Simulation summary

We ran r2SCAN+rVV10 on Bi_Ti in titanium manganese telluride (TiMnTe4) (P-3m1) (1 in 4) and found that its lattice constant a is 3.979 Å, its lattice constant c is 12.28 Å, its mean distance from the doped site to its 6 nearest neighbours is 3.003 Å and its change in volume per atom is 3.567 %. When a freestanding sheet of aluminum selenide (Al2Se5) (C2/m) (4 layers) is calculated with N12-SX, the computed smallest direct gap is 2.432 eV. We ran HSE06 hybrid DFT on titanium bismuth oxide (TiBiO4) (Cmcm) and found that its computed band gap is 0.00 eV. We ran vdW-DF on V_Cu^0 in Au2CuSn3 intermetallic (P312) (36-atom cell, from the pure elements) (remark: doubtful: it includes the strain energy of another functional's geometry) and found that its defect formation energy is -0.11 eV.